DFT results

Task: estimate the r2SCAN-D4//ωB97X-D3(BJ) result for the ligand-exchange pathway from TiCl₄ + Al(CH₃)₃ to Ti(CH₃)Cl₃ + Al(CH₃)₂Cl in the gas phase (remark: not checked against measurements).
Answer: TS enthalpy at 298 K relative to separated reactants (singlet pathway, step 2 of 2) -10.7 kJ/mol

Q: What does DFT-r2SCAN give for a Ga atom (bonded to 4 O; 3.48 Å from the defect) at interstitial H (charge -1; as a hydroxyl; nearest metals Zn at 2.3 Å, In at 2.5 Å, In at 2.6 Å, In at 3.0 Å and Ga at 3.5 Å) in a-InGaZnO₄ at a low density of 5.53 g/cm³ (remark: such values missed their lab check; a learned potential made the glass; metals trap two of the electrons, and in HSE06 such forms are almost never as stable as charge +1; includes a lasting rearrangement of the glass)?
A: The C_Q(⁷¹Ga) is -23.1 MHz and the electric field gradient asymmetry parameter is 0.65.

Q: What does r2SCAN + Boltzmann transport with a constant relaxation time give for Mg₃Hg (P6₃/mmc, hexagonal) (r2SCAN-optimized geometry) (remark: this method missed its lab check on Hall coefficients for a constant mean free path; a component's sign depends on the scattering that is assumed)?
A: The normal Hall coefficient at 295 K (low field along a, negative for n-type conduction) is -5.28 ×10⁻¹⁰ m³/C, the R_H (ordinary, B → 0, B ∥ c, T = 295 K, negative if electron-like) is 1.87 ×10⁻¹⁰ m³/C and the ordinary R_H at 295 K (low-field limit, directional average, negative if electron-like) is -2.90 ×10⁻¹⁰ m³/C.

Task: estimate the HSE06 + Boltzmann transport with a constant mean free path result for Na₂CdSn (P6₃/mmc, hexagonal) (r2SCAN-optimized geometry) (remark: the same calculation in r2SCAN missed its lab check; its Fermi surface is small, so slight doping could change this greatly; so anisotropic that a polycrystal's value can lie far from the mean).
Answer: apparent charge-carrier density from the modulus of the mean Hall constant at 295 K 0.0218 ×10²² cm⁻³ and Hall mobility at 295 K normalized to a 1 nm mean free path 6.09 cm² V⁻¹ s⁻¹

Task: estimate the rev-vdW-DF2 result for CH₃I* → CH₃* + I* on Mo(111) (remark: this method missed its lab check).
Answer: energy barrier for the surface reaction from the adsorbed initial state 0.08 eV and energy of the activated complex relative to the reactant in the gas phase -1.07 eV

Q: What does DFT-r2SCAN give for oxygen vacancy with incorporated nitrogen near the interface between amorphous HfO₂ and the amorphous InGaZn₄O₇ beneath it (at a depth of 6.7 Å in amorphous InGaZn₄O₇ from interface 1) (remark: one site in one model; includes a wider rearrangement of the stack; not checked against measurements)?
A: The E_b(N) at constant q = +1 (vs. free N atom, E_b > 0 means bound) is 4.00 eV.

Q: What does transition-state theory on HSE06-D3(BJ)//r2SCAN+rVV10 with a CCSD(T) cluster correction give for the reaction SiH3Cl(g) → SiH2Cl* + H* (dissociative adsorption) at two bonded surface atoms (bare Ge and bare Ge) on H-covered Ge(110) surface, apart from the reacting sites (surface supercell of 1.36 nm²) (remark: r2SCAN+rVV10 missed its lab check on barriers)?
A: The decadic logarithm of the rate per available site in 1/s, from the gas phase over the barrier, at 1 Torr and 300 °C is -2.0, the decadic logarithm of the rate per available site in 1/s, from the gas phase over the barrier, at 1 Torr and 400 °C is -1.4, the decadic logarithm of the rate per available site in 1/s, from the gas phase over the barrier, at 1 Torr and 500 °C is -1.0, the common logarithm of the rate constant in s⁻¹ for the adsorbed reactant to cross the barrier at 300 °C is 5.5, the common logarithm of the rate constant in s⁻¹ for the adsorbed reactant to cross the barrier at 400 °C is 6.4 and the common logarithm of the rate constant in s⁻¹ for the adsorbed reactant to cross the barrier at 500 °C is 7.1.

Q: What does HSE06-D3(BJ)//r2SCAN+rVV10 give for the reaction RuCpEt(CO)2 → Ru(C5H5)Et(CO)* + CO (RuCpEt(CO)2 = dicarbonyl(cyclopentadienyl)(ethyl)ruthenium) at a full inhibitor layer of acetylacetone (enol) (bound by Hacac + NH2* → C5H7O2* + NH3; 3.4 per nm²), less one molecule per cell, on amorphous Si3N4 with 4.3 NH2 and 4.3 NH per nm² (1.16 nm² cell) (remark: not checked against measurements; its edge-sharing tetrahedra may be unusually reactive; one patch of a glass that a learned potential made; the slab has a lower form)?
A: The reaction energy before product desorption, relative to the separated reactants is 2.12 eV and the reaction energy to the fully separated products, referenced to the separated reactants is 2.22 eV.

Task: estimate the PBE0-D3(BJ)//ωB97X-D3(BJ) result for gas-phase negative ion formation via e⁻ + TaO₂F → TaOF + O⁻ (remark: not checked against measurements).
Answer: thermochemical threshold at 0 K 5.31 eV

Task: estimate the HSE06 on r2SCAN geometries result for substitutional Bi on the P sublattice at an anti-phase boundary on (110) in InP (F4̄3m, cubic) (after shear displacement parallel to the boundary plane, starting from the ideal structure, defect charge q = 0) (remark: not checked against measurements; the reference site may not be converged).
Answer: E_seg at the site nearest the fault plane, negative for binding -0.222 eV

Task: estimate the RPBE result for S replacing Co at the Σ5 (310) symmetric tilt boundary about [001] in fluorite-structured CoSi₂ (one impurity atom per 0.89 nm²) (remark: not checked against measurements; a lower, rearranged form isn't counted; the host has moments that may be an artifact; the fracture surfaces are metastable).
Answer: Δ(2γ_int) per solute atom in the Rice-Wang model, solute in the as-cleaved position (negative = embrittling) -2.98 eV

Q: What does rev-vdW-DF2//r2SCAN+rVV10 give for the reaction [C2H3O2]* + Mo(NMe2)4 → NMe2* + [C2H3O2]Mo(NMe2)3 (Mo(NMe2)4 = tetrakis(dimethylamido)molybdenum) at a full inhibitor layer of acetic acid (bound by AcOH + OH* → C2H3O2* + H2O; 3.4 per nm²), less one molecule per cell, on a-SiO₂ with an OH site density of 4.1 sites/nm² (supercell area of 1.45 nm²) (remark: not checked against measurements; from a constrained structure, not a true saddle; one patch of a glass that a learned potential made; the slab has a lower form)?
A: The apparent barrier (transition state vs. separated reactants) is 0.18 eV and the activation barrier from the adsorbed state is 0.79 eV.

Task: estimate the harmonic transition-state theory on r2SCAN+rVV10//rev-vdW-DF2 result for RuOF* dissociation to RuF* + O* on N/Ru(0001) with 5.9 N atoms/nm² (A = 1.02 nm²) (remark: the same calculation in rev-vdW-DF2 missed its lab check on clean surfaces' barriers).
Answer: log10 of the rate constant of the forward reaction in s⁻¹ at 200 °C 9.3, log10 of the rate constant of the forward reaction in s⁻¹ at 300 °C 9.9, log10 of the rate constant of the forward reaction in s⁻¹ at 400 °C 10.2 and log10 of the reverse rate coefficient in s⁻¹ per surface site at 300 °C, for unit coverages of the reacting species 7.2

Task: estimate the r2SCAN-D4//ωB97X-D3(BJ) result for the gas-phase ion-pair formation e⁻ + Rh(MeCp)(cod) → Rh(cod)⁺ + MeCp⁻ + e⁻ (cod: 1,5-cyclooctadiene) (remark: not checked against measurements).
Answer: thermochemical threshold at 0 K 8.24 eV

Task: estimate the harmonic transition-state theory on r2SCAN+rVV10//rev-vdW-DF2 result for the reaction Ti(N(CH3)2)4* + H* → Ti(N(CH3)2)3* + HN(CH3)2* on Al-terminated Al3Ti(110) (remark: the same calculation in rev-vdW-DF2 missed its lab check on barriers; may include the slab's own magnetism; only an estimate, as no saddle converged).
Answer: log10 of the site-normalized forward rate constant in s⁻¹ at unit coverages, 200 °C 3.5, log10 of the site-normalized forward rate constant in s⁻¹ at unit coverages, 300 °C 5.3, log10 of the site-normalized forward rate constant in s⁻¹ at unit coverages, 400 °C 6.6 and log10 of the reverse rate coefficient in s⁻¹ per surface site at 300 °C, for unit coverages of the reacting species -6.3

Task: estimate the HISS result for a Si vacancy with added H near the interface of SiO2 on the polar faces of 4H-SiC (3.2 Å into the 4H-SiC from interface 1, the Si face, (0001), of 4H-SiC against SiO2) (remark: one site in one model; a metastable level in HSE06; the defect moves or rebonds away from this site; the same calculation in HSE06 missed its lab check).
Answer: +2/+1 CTL referenced to the 4H-SiC VBM 0.19 eV